At the r²SCAN on HSE06 geometries level, N on C's site next to a vacancy of Si in 4H-SiC (P63mc) (4H polytype, charge -2, spin 1/2, on the hexagonal site of C and the quasi-cubic site of Si, about C1 symmetry) shows a net spin magnetization summed over all C sites of 0.95 electrons, a net spin magnetization summed over all N sites of 0.01 electrons and a net spin magnetization summed over all Si sites of 0.04 electrons.